formula & symmetry & case & functional & remark & result \\
\hline
rhombohedral EuSiF$_{6}$ & R$\bar{3}$m, No. 166 & gap: HSE06, wavelength: 589, thickness: 500 & an independent-particle absorption spectrum (r2SCAN, shifted to HSE06's gap) & - & theoretical optical absorption edge minus bandgap 1.01 eV; variation of the optical absorption onset with polarisation 0.08 eV; linear absorption coefficient at a wavelength of 589 nm 0.00 per μm; photovoltaic efficiency limit for an absorber thickness of 500 nm 0.0 %; optical constant n at 589 nm 1.50; refractive-index anisotropy at 589 nm 0.017 \\
hexagonal NaCuSe & P6$_{3}$/mmc, No. 194 & gap: HSE06, wavelength: 808, thickness: 500 & an independent-particle absorption spectrum (r2SCAN, shifted to HSE06's gap) & - & theoretical optical absorption edge minus bandgap 0.00 eV; optical constant n at 808 nm 2.70; refractive-index anisotropy at 808 nm 0.688 \\
hexagonal Y$_{2}$ScH$_{3}$Te$_{3}$ & P$\bar{6}$2m, No. 189 & gap: G0W0, wavelength: 480, thickness: 500 & an independent-particle absorption spectrum (r2SCAN+rVV10, shifted to G0W0's gap) & - & theoretical optical absorption edge minus bandgap 0.04 eV; optical constant n at 480 nm 3.75; refractive-index anisotropy at 480 nm 0.375 \\
tetragonal ZnMn$_{4}$O$_{5}$ & I$\bar{4}$, No. 82 & gap: HSE06, wavelength: 589, thickness: 500 & an independent-particle absorption spectrum (r2SCAN+U, shifted to HSE06's gap) & - & theoretical optical absorption edge minus bandgap 0.13 eV; variation of the optical absorption onset with polarisation 0.42 eV; linear absorption coefficient at a wavelength of 589 nm 1.49 per μm; photovoltaic efficiency limit for an absorber thickness of 500 nm 21.0 %; optical constant n at 589 nm 2.16; refractive-index anisotropy at 589 nm 0.041 \\
orthorhombic LiGaS$_{2}$ & Pna2$_{1}$, No. 33 & gap: G0W0, wavelength: 589, thickness: 500 & an independent-particle absorption spectrum (r2SCAN+rVV10, shifted to G0W0's gap) & - & theoretical optical absorption edge minus bandgap 0.05 eV; optical constant n at 589 nm 2.15; refractive-index anisotropy at 589 nm 0.016 \\
orthorhombic Li$_{2}$ZnBO$_{2}$(BO$_{3}$) & Cmc2$_{1}$, No. 36 & gap: HSE06, wavelength: 589, thickness: 500 & an independent-particle absorption spectrum (r2SCAN, shifted to HSE06's gap) & - & theoretical optical absorption edge minus bandgap 0.75 eV; variation of the optical absorption onset with polarisation 0.66 eV; linear absorption coefficient at a wavelength of 589 nm 0.00 per μm; photovoltaic efficiency limit for an absorber thickness of 500 nm 0.0 %; optical constant n at 589 nm 1.66; refractive-index anisotropy at 589 nm 0.070 \\
monoclinic CuFeCl$_{4}$ & C2/c, No. 15 & gap: HSE06, wavelength: 589, thickness: 500 & an independent-particle absorption spectrum (r2SCAN+U, shifted to HSE06's gap) & - & theoretical optical absorption edge minus bandgap 0.16 eV; variation of the optical absorption onset with polarisation 0.05 eV; linear absorption coefficient at a wavelength of 589 nm 3.06 per μm; photovoltaic efficiency limit for an absorber thickness of 500 nm 23.5 %; optical constant n at 589 nm 1.59; refractive-index anisotropy at 589 nm 0.644 \\
cubic Ni$_{7}$O$_{8}$ & Fm$\bar{3}$m, No. 225 & gap: HSE06, wavelength: 589, thickness: 500 & an independent-particle absorption spectrum (r2SCAN+U, shifted to HSE06's gap) & - & theoretical optical absorption edge minus bandgap 0.36 eV; variation of the optical absorption onset with polarisation 0.00 eV; linear absorption coefficient at a wavelength of 589 nm 0.00 per μm; photovoltaic efficiency limit for an absorber thickness of 500 nm 5.3 %; optical constant n at 589 nm 2.51; refractive-index anisotropy at 589 nm 0.001 \\
orthorhombic LiBO$_{2}$ & Pna2$_{1}$, No. 33 & gap: HSE06, wavelength: 589, thickness: 500 & an independent-particle absorption spectrum (r2SCAN, shifted to HSE06's gap) & - & theoretical optical absorption edge minus bandgap 0.47 eV; variation of the optical absorption onset with polarisation 0.31 eV; linear absorption coefficient at a wavelength of 589 nm 0.00 per μm; photovoltaic efficiency limit for an absorber thickness of 500 nm 0.0 %; optical constant n at 589 nm 1.65; refractive-index anisotropy at 589 nm 0.004 \\
monoclinic Ag$_{7}$ZrF$_{15}$ & Cm, No. 8 & gap: HSE06, wavelength: 808, thickness: 500 & an independent-particle absorption spectrum (r2SCAN, shifted to HSE06's gap) & - & theoretical optical absorption edge minus bandgap 0.06 eV; optical constant n at 808 nm 2.52; refractive-index anisotropy at 808 nm 2.324 \\
Cs2KMoF6 & Fm-3m & gap: HSE06, wavelength: 589, thickness: 500 & an independent-particle absorption spectrum (r2SCAN, shifted to HSE06's gap) & - & theoretical optical absorption edge minus bandgap 0.11 eV; variation of the optical absorption onset with polarisation 0.01 eV; linear absorption coefficient at a wavelength of 589 nm 0.00 per μm; photovoltaic efficiency limit for an absorber thickness of 500 nm 0.0 %; optical constant n at 589 nm 1.54; refractive-index anisotropy at 589 nm 0.000 \\
rhombohedral Ba$_{3}$Ho$_{4}$O$_{9}$ & R32, No. 155 & gap: HSE06, wavelength: 589, thickness: 500 & an independent-particle absorption spectrum (PBEsol, shifted to HSE06's gap) & 4f levels left out & theoretical optical absorption edge minus bandgap 0.13 eV; optical constant n at 589 nm 2.03; refractive-index anisotropy at 589 nm 0.031 \\
LaCuS2 & P21/c & gap: HSE06, wavelength: 589, thickness: 500 & an independent-particle absorption spectrum (r2SCAN, shifted to HSE06's gap) & - & theoretical optical absorption edge minus bandgap 0.08 eV; variation of the optical absorption onset with polarisation 0.50 eV; linear absorption coefficient at a wavelength of 589 nm 0.00 per μm; photovoltaic efficiency limit for an absorber thickness of 500 nm 16.3 %; optical constant n at 589 nm 3.07; refractive-index anisotropy at 589 nm 0.200 \\
tetragonal K$_{2}$NiI$_{6}$ & P4/mnc, No. 128 & gap: HSE06, wavelength: 589, thickness: 500 & an independent-particle absorption spectrum (r2SCAN+rVV10, shifted to HSE06's gap) & - & theoretical optical absorption edge minus bandgap 0.28 eV; variation of the optical absorption onset with polarisation 0.29 eV; linear absorption coefficient at a wavelength of 589 nm 26.16 per μm; photovoltaic efficiency limit for an absorber thickness of 500 nm 11.3 %; optical constant n at 589 nm 0.59; refractive-index anisotropy at 589 nm 0.446 \\
hexagonal CsCuSe & P6$_{3}$/mmc, No. 194 & gap: HSE06, wavelength: 589, thickness: 500 & an independent-particle absorption spectrum (r2SCAN, shifted to HSE06's gap) & - & theoretical optical absorption edge minus bandgap 0.01 eV; variation of the optical absorption onset with polarisation 1.77 eV; linear absorption coefficient at a wavelength of 589 nm 5.23 per μm; photovoltaic efficiency limit for an absorber thickness of 500 nm 31.4 %; optical constant n at 589 nm 2.59; refractive-index anisotropy at 589 nm 0.518 \\
rhombohedral Ba$_{3}$Tm$_{4}$O$_{9}$ & R3, No. 146 & gap: HSE06, wavelength: 589, thickness: 500 & an independent-particle absorption spectrum (PBE, shifted to HSE06's gap) & 4f levels left out & theoretical optical absorption edge minus bandgap 0.11 eV; variation of the optical absorption onset with polarisation 0.23 eV; linear absorption coefficient at a wavelength of 589 nm 0.00 per μm; photovoltaic efficiency limit for an absorber thickness of 500 nm 0.0 %; optical constant n at 589 nm 2.01; refractive-index anisotropy at 589 nm 0.029 \\